{"formula": "insertion BCl3(g) + SiH2(g) → BCl2SiH2Cl(g)", "xc": "ωB97X-D3(BJ)", "product B-Cl distance for the bond that was broken [angstrom]": 3.34, "MBO of the broken B–Cl bond in the product": 0.00, "new B–Si bond length in the product [angstrom]": 2.01, "B–Si Mayer bond order in the product (new bond)": 0.94, "new Si–Cl bond length in the product [angstrom]": 2.05, "Si–Cl Mayer bond order in the product (new bond)": 1.14}
{"formula": "gas-phase adduct of BCl3 with (CH3)2NNH2 preceding protonolysis to BCl2NHN(CH3)2 and HCl", "case": "singlet", "xc": "ωB97X-D3(BJ)", "distance between the B and Cl atoms whose bond is broken in the reaction [angstrom]": 1.84, "Mayer bond order (MBO) of the B–Cl bond cleaved during the reaction": 1.10, "distance between the H and N atoms whose bond is broken in the reaction [angstrom]": 1.02, "Mayer bond order (MBO) of the H–N bond cleaved during the reaction": 0.96, "B–N distance (bond formed in the reaction) [angstrom]": 1.66, "MBO of the B–N bond that forms in the reaction": 0.79}
{"formula": "protonolysis reaction BCl3(g) + N2H4(g) → BCl2NHNH2(g) + HCl(g)", "xc": "ωB97X-D3(BJ)", "first reactant's reacting B–Cl bond length [angstrom]": 1.74, "B-Cl Mayer BO (reacting bond, reactant 1)": 1.33, "atomic charge of B in the first reactant from Hirshfeld population analysis [e]": 0.16, "H–N interatomic distance for the bond undergoing reaction in the second reactant [angstrom]": 1.02, "Mayer bond order of the reacting H-N bond in the second reactant": 0.99}
{"formula": "exchange reaction BCl3(g) + AlH(CH3)2(g) → BHCl2(g) + Al(CH3)2Cl(g)", "xc": "ωB97X-D3(BJ)", "first reactant's reacting B–Cl bond length [angstrom]": 1.74, "B-Cl Mayer BO (reacting bond, reactant 1)": 1.33, "atomic charge of B in the first reactant from Hirshfeld population analysis [e]": 0.16, "Al–H interatomic distance for the bond undergoing reaction in the second reactant [angstrom]": 1.59, "Mayer bond order of the reacting Al-H bond in the second reactant": 0.94, "Hirshfeld (stockholder) charge of aluminum in the second reactant [e]": 0.55}